Relaxed structures from a DFT study of the Ga vacancy at the P core of the 30° Shockley partial in GaP (F-43m)

They can include metastable forms and reference structures, such as a clean host or a free molecule. Learned potentials proposed many of the starting structures, and made any amorphous part.

The defect in the dipole's cell (Ga287P288, charge -2, net moment 1 μB), relaxed in r2SCAN:
575
Lattice="20.6184 -18.908 0.9328 19.5518 18.908 -0.8187 0 0 15.4207" pbc="T T T"
P 12.014 9.042 -0.358
Ga 27.614 9.827 -0.267
P 16.509 5.875 -0.194
Ga 18.739 6.659 -0.154
Ga 25.43 6.669 -0.195
P 18.732 9.024 -0.161
P 25.404 9.025 -0.195
Ga 14.256 9.819 -0.235
Ga 20.959 9.81 -0.151
P 14.288 12.189 -0.203
Ga 23.27 3.526 -0.098
P 23.213 5.884 -0.148
P 20.972 12.173 -0.113
Ga 16.53 12.969 -0.127
Ga 23.195 12.963 -0.135
P 23.228 15.322 -0.057
P 16.599 15.332 -0.04
Ga 18.843 16.133 -0.012
P 12.27 -0.516 0.093
Ga 25.823 -2.745 0.223
Ga 12.478 -2.82 0.311
P 30.427 -3.444 0.384
Ga 10.309 -6.066 0.472
Ga 30.41 -5.833 0.473
P 10.337 -3.77 0.504
P 8.063 -6.747 0.588
Ga 5.887 -2.779 0.709
Ga 32.697 -2.7 0.824
P 5.938 -0.407 0.842
Ga 3.789 0.422 0.936
P 39.653 -0.406 1.065
Ga 37.449 0.395 1.121
P 32.872 -0.354 1.23
P 4.07 2.773 1.156
Ga 6.352 3.532 1.208
P 6.392 5.901 1.312
Ga 33.165 3.604 1.443
P 33.2 5.952 1.481
Ga 8.653 6.651 1.469
Ga 10.895 9.856 1.543
P 10.962 2.664 1.582
P 30.952 2.887 1.609
P 13.147 5.873 1.633
Ga 28.754 6.728 1.615
P 28.74 9.071 1.64
Ga 13.181 3.496 1.692
P 26.553 5.9 1.724
Ga 15.38 6.661 1.72
P 15.38 9.03 1.706
Ga 24.292 9.805 1.742
P 9.182 -0.648 1.761
P 17.689 2.737 1.811
P 24.396 2.746 1.832
Ga 19.915 3.517 1.833
Ga 26.606 3.538 1.774
P 19.868 5.879 1.782
Ga 22.092 6.662 1.779
P 22.071 9.022 1.774
Ga 17.614 9.813 1.763
P 17.638 12.178 1.802
P 24.29 12.16 1.777
Ga 19.869 12.967 1.825
P 28.887 -0.388 1.878
Ga 24.523 0.388 1.928
P 19.926 15.33 1.909
Ga 22.156 16.132 1.895
P 15.568 -0.407 1.967
P 22.312 -0.405 1.96
Ga 11.286 0.338 2.018
Ga 17.793 0.379 1.953
P 18.015 -16.143 2.123
Ga 20.241 -15.346 2.09
P 20.227 -3.545 2.099
Ga 15.756 -2.757 2.125
Ga 22.448 -2.761 2.101
P 20.301 -12.985 2.164
Ga 15.864 -12.182 2.224
Ga 22.535 -12.2 2.172
P 15.867 -9.828 2.248
P 22.553 -9.836 2.199
Ga 24.79 -9.054 2.239
Ga 18.088 -9.044 2.203
P 18.064 -6.688 2.185
P 24.779 -6.689 2.213
Ga 20.286 -5.902 2.167
P 13.568 -3.586 2.245
P 26.972 -3.533 2.191
Ga 29.204 -2.707 2.234
Ga 30.941 0.628 2.24
Ga 13.611 -5.932 2.277
Ga 27.015 -5.895 2.281
P 29.28 -9.866 2.379
Ga 11.418 -9.08 2.384
P 11.403 -6.739 2.418
P 31.534 -6.666 2.435
Ga 9.196 -2.926 2.372
Ga 6.953 -5.968 2.53
Ga 33.787 -5.912 2.646
P 6.969 -3.625 2.592
P 33.842 -3.548 2.734
Ga 7.209 0.371 2.689
Ga 36.109 -2.778 2.828
P 2.746 -0.407 2.871
Ga 0.549 0.401 2.923
P 36.343 -0.418 3.031
Ga 34.15 0.363 3.128
P 7.495 2.704 3.138
P 34.25 2.754 3.328
Ga 9.788 3.428 3.442
P 9.771 5.828 3.439
Ga 32.096 6.72 3.432
Ga 29.883 3.695 3.549
P 29.855 6.018 3.543
Ga 12.01 6.651 3.538
P 12.013 9.038 3.499
Ga 14.254 9.821 3.622
Ga 27.63 9.832 3.587
P 14.335 2.732 3.674
P 27.722 2.758 3.695
Ga 16.566 3.517 3.729
P 16.516 5.882 3.666
P 23.22 5.887 3.704
Ga 18.747 6.664 3.704
Ga 25.438 6.679 3.657
P 18.735 9.028 3.694
P 25.413 9.036 3.659
Ga 20.963 9.814 3.705
P 14.279 12.193 3.655
P 20.979 12.177 3.742
Ga 16.522 12.968 3.732
Ga 23.205 12.968 3.721
Ga 27.797 0.376 3.821
P 21.058 2.741 3.77
Ga 23.273 3.527 3.753
P 16.581 15.331 3.825
P 23.258 15.332 3.797
Ga 18.822 16.13 3.849
P 18.972 -0.403 3.878
P 25.6 -0.402 3.894
Ga 14.464 0.378 3.911
Ga 21.182 0.383 3.871
P 21.339 -16.138 4.013
Ga 23.582 -15.344 4.021
P 16.894 -3.549 4.048
Ga 19.102 -2.759 4.016
Ga 16.907 -15.349 4.067
P 16.963 -12.985 4.135
P 23.646 -12.981 4.103
Ga 19.187 -12.197 4.1
P 19.2 -9.835 4.127
Ga 21.428 -9.05 4.122
P 21.41 -6.689 4.103
Ga 16.949 -5.905 4.114
Ga 23.641 -5.908 4.125
P 23.584 -3.548 4.051
Ga 25.812 -2.752 4.084
P 12.236 -0.426 4.065
Ga 25.894 -12.204 4.161
P 25.918 -9.833 4.18
Ga 14.76 -9.056 4.193
P 14.739 -6.707 4.187
P 28.172 -6.664 4.234
P 30.442 -3.441 4.234
Ga 12.444 -2.774 4.157
P 12.546 -9.85 4.279
Ga 28.165 -9.047 4.279
Ga 10.269 -5.914 4.342
Ga 30.414 -5.832 4.325
P 8.063 -6.726 4.444
P 10.233 -3.537 4.378
Ga 5.941 -2.794 4.562
Ga 32.734 -2.732 4.667
P 6.173 -0.426 4.679
Ga 31.009 0.624 4.723
Ga 3.941 0.396 4.773
P 39.588 -0.408 4.939
Ga 37.388 0.397 5.005
P 4.093 2.761 5.004
P 33.062 -0.411 5.075
Ga 6.359 3.528 5.061
P 6.396 5.899 5.158
Ga 33.185 3.609 5.28
P 33.208 5.955 5.34
Ga 8.652 6.655 5.332
P 30.987 2.87 5.427
Ga 10.895 9.86 5.4
P 10.937 2.669 5.49
P 13.144 5.871 5.5
Ga 28.751 6.737 5.495
P 28.741 9.078 5.505
Ga 13.187 3.494 5.576
Ga 26.598 3.544 5.61
P 19.879 5.886 5.637
P 26.55 5.905 5.58
Ga 15.384 6.66 5.58
Ga 22.101 6.668 5.633
P 15.38 9.03 5.561
P 22.076 9.027 5.629
Ga 17.616 9.812 5.619
Ga 24.297 9.809 5.598
P 24.293 12.164 5.637
P 29.06 -0.338 5.723
P 17.72 2.744 5.674
P 24.39 2.748 5.688
Ga 19.938 3.526 5.691
P 17.64 12.177 5.655
Ga 19.872 12.967 5.677
Ga 22.159 16.136 5.74
P 15.672 -0.409 5.809
P 22.29 -0.405 5.824
Ga 17.869 0.387 5.796
Ga 24.492 0.388 5.805
P 19.93 15.33 5.756
Ga 20.229 -15.344 5.949
P 18 -16.142 5.982
P 20.294 -12.982 6.021
Ga 22.528 -12.191 6.028
P 18.065 -6.687 6.045
Ga 20.287 -5.903 6.025
P 20.226 -3.545 5.958
P 26.992 -3.512 6.042
Ga 15.778 -2.764 5.97
Ga 22.446 -2.761 5.958
Ga 15.871 -12.182 6.08
P 15.871 -9.829 6.112
P 22.551 -9.828 6.053
Ga 18.09 -9.044 6.061
Ga 24.79 -9.045 6.095
P 24.784 -6.679 6.067
Ga 13.621 -5.924 6.116
Ga 27.023 -5.879 6.132
P 13.578 -3.571 6.062
Ga 29.232 -2.674 6.081
Ga 11.189 0.364 6.062
P 29.281 -9.864 6.231
Ga 11.421 -9.08 6.21
P 11.413 -6.738 6.217
P 31.531 -6.663 6.291
Ga 6.957 -5.968 6.396
Ga 9.17 -2.885 6.417
Ga 33.783 -5.909 6.512
P 6.958 -3.623 6.482
P 33.83 -3.544 6.612
Ga 36.094 -2.766 6.696
P 2.768 -0.401 6.673
Ga 0.568 0.403 6.737
Ga 7.096 0.408 6.718
P 36.276 -0.402 6.93
Ga 34.064 0.421 7.05
P 7.469 2.742 7.014
P 9.172 -0.592 7.093
P 34.238 2.785 7.195
P 9.764 5.849 7.3
Ga 32.088 6.729 7.287
Ga 9.779 3.454 7.357
Ga 29.889 3.594 7.384
P 29.871 5.952 7.391
Ga 12.008 6.663 7.403
P 12.014 9.048 7.353
Ga 27.623 9.836 7.445
P 14.368 2.74 7.534
P 27.704 2.776 7.54
P 16.528 5.895 7.523
Ga 25.436 6.675 7.516
P 25.411 9.032 7.516
Ga 14.259 9.822 7.479
P 14.288 12.191 7.508
Ga 27.871 0.422 7.615
P 21.064 2.743 7.633
Ga 16.587 3.533 7.584
Ga 23.277 3.531 7.613
P 23.219 5.89 7.563
Ga 18.757 6.672 7.559
P 18.739 9.033 7.55
Ga 20.966 9.816 7.561
P 20.974 12.177 7.599
Ga 16.531 12.97 7.585
Ga 23.197 12.964 7.578
P 25.656 -0.39 7.722
Ga 14.627 0.389 7.746
Ga 21.177 0.383 7.741
P 16.599 15.332 7.672
P 23.224 15.323 7.654
Ga 18.843 16.134 7.703
P 18.971 -0.4 7.755
P 21.343 -16.138 7.859
Ga 16.907 -15.346 7.931
Ga 23.586 -15.344 7.868
P 23.646 -12.981 7.95
P 16.888 -3.547 7.91
P 23.592 -3.54 7.905
Ga 19.098 -2.756 7.874
Ga 25.822 -2.743 7.932
P 12.472 -0.431 7.867
P 16.964 -12.983 7.995
Ga 19.188 -12.195 7.959
Ga 25.894 -12.208 8.013
P 19.204 -9.833 7.984
P 25.917 -9.834 8.032
Ga 14.75 -9.047 8.047
Ga 21.432 -9.047 7.98
P 14.726 -6.694 8.044
P 21.415 -6.686 7.959
Ga 16.943 -5.902 7.972
Ga 23.646 -5.901 7.98
Ga 12.507 -2.794 8.011
P 12.528 -9.825 8.139
Ga 28.16 -9.038 8.129
P 28.167 -6.659 8.085
P 30.427 -3.443 8.093
Ga 10.324 -6.046 8.186
Ga 30.409 -5.83 8.181
P 10.357 -3.735 8.208
P 8.076 -6.734 8.299
Ga 5.88 -2.781 8.427
Ga 32.697 -2.699 8.534
P 5.929 -0.406 8.575
Ga 3.781 0.426 8.658
P 39.653 -0.406 8.784
Ga 37.449 0.395 8.836
P 32.871 -0.353 8.94
P 4.067 2.778 8.866
Ga 6.346 3.543 8.94
P 6.388 5.913 9.019
Ga 33.165 3.604 9.154
P 33.201 5.952 9.193
Ga 8.641 6.688 9.186
P 10.978 2.693 9.335
P 30.952 2.887 9.32
Ga 28.757 6.736 9.327
Ga 10.895 9.867 9.255
P 9.258 -0.585 9.358
Ga 13.2 3.519 9.429
P 13.156 5.893 9.351
P 26.556 5.905 9.436
Ga 15.39 6.674 9.437
P 15.386 9.041 9.419
P 28.744 9.081 9.353
P 17.717 2.748 9.537
P 24.399 2.749 9.545
Ga 19.934 3.529 9.549
Ga 26.608 3.542 9.486
P 19.88 5.89 9.495
Ga 22.102 6.673 9.491
P 22.081 9.032 9.485
Ga 17.62 9.821 9.476
Ga 24.302 9.818 9.453
P 17.642 12.185 9.514
P 24.303 12.174 9.487
Ga 19.874 12.972 9.538
P 28.884 -0.387 9.588
Ga 24.525 0.39 9.642
P 19.932 15.334 9.622
Ga 22.164 16.136 9.612
P 15.669 -0.398 9.715
P 22.315 -0.402 9.676
Ga 17.859 0.39 9.681
P 18.015 -16.143 9.834
Ga 20.239 -15.345 9.803
P 20.229 -3.543 9.813
Ga 15.771 -2.751 9.834
Ga 22.45 -2.759 9.813
Ga 11.381 0.361 9.798
P 20.3 -12.984 9.876
Ga 15.865 -12.181 9.936
Ga 22.534 -12.198 9.885
P 22.552 -9.834 9.91
Ga 18.089 -9.042 9.915
P 18.066 -6.686 9.898
P 24.778 -6.687 9.923
Ga 20.288 -5.9 9.879
P 26.971 -3.531 9.901
Ga 29.204 -2.706 9.944
P 15.869 -9.827 9.962
Ga 24.79 -9.052 9.951
Ga 13.615 -5.902 9.983
Ga 27.014 -5.893 9.991
P 13.574 -3.553 9.955
Ga 30.94 0.628 9.95
P 29.275 -9.84 10.08
Ga 11.419 -9.058 10.097
P 11.407 -6.711 10.136
P 31.535 -6.658 10.143
Ga 9.214 -2.863 10.068
Ga 6.968 -5.948 10.242
P 6.993 -3.601 10.297
Ga 33.788 -5.908 10.357
P 33.843 -3.545 10.444
Ga 7.262 0.409 10.374
Ga 36.11 -2.776 10.54
P 2.761 -0.404 10.597
Ga 0.559 0.402 10.642
P 36.342 -0.417 10.744
Ga 34.149 0.364 10.839
P 7.529 2.737 10.836
P 34.25 2.754 11.039
P 9.764 5.885 11.124
Ga 32.096 6.725 11.141
Ga 9.838 3.499 11.232
P 12.017 9.057 11.207
Ga 29.883 3.698 11.259
P 29.856 6.02 11.254
Ga 12.006 6.673 11.255
Ga 14.257 9.831 11.335
Ga 27.636 9.852 11.299
P 14.336 2.735 11.388
P 27.723 2.759 11.406
Ga 16.552 3.522 11.44
P 16.522 5.889 11.378
P 23.225 5.893 11.417
Ga 18.749 6.67 11.415
Ga 25.442 6.688 11.369
P 18.741 9.034 11.405
P 25.42 9.046 11.37
Ga 20.969 9.821 11.416
P 14.283 12.201 11.365
Ga 16.525 12.973 11.444
Ga 23.216 12.979 11.433
Ga 27.796 0.376 11.533
P 21.064 2.745 11.488
Ga 23.277 3.532 11.467
P 20.989 12.185 11.453
P 16.584 15.335 11.536
P 23.282 15.343 11.507
P 18.987 -0.4 11.615
P 25.6 -0.402 11.608
Ga 14.409 0.358 11.581
Ga 21.191 0.386 11.595
Ga 18.825 16.132 11.561
P 21.34 -16.137 11.724
Ga 23.583 -15.344 11.736
Ga 19.1 -2.757 11.731
Ga 16.907 -15.348 11.779
P 16.964 -12.984 11.847
P 23.648 -12.98 11.815
Ga 19.187 -12.195 11.812
P 19.201 -9.833 11.839
Ga 21.429 -9.048 11.835
P 21.41 -6.688 11.815
Ga 16.948 -5.899 11.827
Ga 23.642 -5.907 11.837
P 16.892 -3.546 11.766
P 23.584 -3.547 11.764
Ga 25.813 -2.753 11.796
Ga 25.897 -12.202 11.877
P 25.919 -9.83 11.891
Ga 14.759 -9.044 11.9
P 14.736 -6.695 11.894
P 28.172 -6.659 11.944
P 30.442 -3.439 11.944
Ga 12.457 -2.629 11.85
P 12.214 -0.31 11.885
P 12.546 -9.843 11.988
Ga 28.164 -9.041 11.992
Ga 30.415 -5.829 12.036
Ga 10.271 -5.846 12.053
P 10.249 -3.46 12.089
P 8.075 -6.703 12.155
Ga 5.971 -2.772 12.277
Ga 32.734 -2.731 12.377
P 6.254 -0.412 12.392
Ga 31.008 0.625 12.432
Ga 3.997 0.396 12.487
P 39.59 -0.407 12.651
Ga 37.389 0.399 12.716
P 4.103 2.762 12.711
P 33.06 -0.41 12.785
Ga 6.371 3.519 12.765
P 6.406 5.896 12.866
Ga 33.185 3.61 12.989
P 33.208 5.956 13.048
Ga 8.661 6.664 13.042
P 10.887 2.519 13.092
P 30.987 2.871 13.136
Ga 10.896 9.864 13.111
Ga 13.043 3.457 13.235
P 13.135 5.857 13.198
Ga 28.75 6.74 13.204
P 28.74 9.082 13.214
Ga 26.598 3.545 13.321
P 19.876 5.885 13.348
P 26.551 5.906 13.29
Ga 15.364 6.655 13.285
Ga 22.098 6.669 13.343
P 15.379 9.028 13.27
P 22.078 9.03 13.339
Ga 17.614 9.812 13.328
Ga 24.3 9.817 13.308
P 24.303 12.174 13.348
P 29.061 -0.338 13.434
P 17.705 2.741 13.384
P 24.391 2.747 13.401
Ga 19.924 3.523 13.402
P 17.643 12.177 13.365
Ga 19.874 12.969 13.387
Ga 22.169 16.138 13.448
P 15.628 -0.408 13.509
P 22.291 -0.406 13.546
Ga 17.827 0.383 13.514
Ga 24.493 0.388 13.521
P 19.937 15.332 13.464
P 18.002 -16.141 13.693
Ga 20.231 -15.343 13.66
P 20.296 -12.981 13.732
Ga 22.531 -12.192 13.74
Ga 20.284 -5.902 13.737
P 20.223 -3.545 13.673
Ga 15.75 -2.756 13.681
Ga 22.444 -2.762 13.672
Ga 15.87 -12.178 13.79
P 15.869 -9.824 13.82
P 22.553 -9.829 13.765
Ga 18.089 -9.041 13.772
Ga 24.793 -9.047 13.808
P 18.062 -6.685 13.758
P 24.786 -6.68 13.779
Ga 13.611 -5.9 13.818
Ga 27.025 -5.882 13.846
P 13.552 -3.556 13.758
P 26.993 -3.515 13.754
Ga 29.233 -2.675 13.793
P 29.281 -9.856 13.944
Ga 11.417 -9.067 13.913
P 11.406 -6.725 13.918
P 31.532 -6.659 14.002
Ga 6.969 -5.941 14.107
Ga 33.784 -5.907 14.223
P 6.994 -3.595 14.196
Ga 9.204 -2.782 14.157
P 33.831 -3.542 14.323
Ga 36.094 -2.765 14.406
P 2.783 -0.399 14.372
Ga 0.579 0.403 14.441
Ga 7.225 0.392 14.454
P 36.274 -0.401 14.639
P 7.478 2.742 14.714
Ga 34.063 0.422 14.76
P 34.238 2.786 14.905
Ga 9.813 3.412 14.916
P 9.337 -0.533 14.956
P 9.768 5.827 15.002
Ga 32.087 6.73 14.993
Ga 29.89 3.593 15.094
P 29.871 5.951 15.099
Ga 12 6.654 15.093
P 14.299 2.718 15.2
Ga 27.873 0.422 15.326
P 21.054 2.738 15.342
P 27.705 2.775 15.25
Ga 16.528 3.506 15.278
P 25.659 -0.391 15.434
Ga 14.438 0.356 15.383
P 18.944 -0.403 15.468
Ga 21.156 0.38 15.455
P 21.349 -16.138 15.569
Ga 16.907 -15.345 15.64
Ga 23.594 -15.347 15.576
P 16.873 -3.545 15.619
P 23.593 -3.542 15.615
Ga 19.085 -2.758 15.585
P 16.964 -12.982 15.704
P 23.652 -12.983 15.66
Ga 19.188 -12.195 15.669
Ga 25.903 -12.215 15.719
P 19.203 -9.833 15.694
P 25.921 -9.84 15.744
Ga 21.432 -9.048 15.69
P 14.718 -6.69 15.747
P 21.415 -6.687 15.669
Ga 16.935 -5.899 15.684
Ga 23.646 -5.903 15.691
P 12.525 -9.825 15.841
Ga 14.746 -9.043 15.755
Ga 28.164 -9.047 15.846
P 28.169 -6.665 15.801
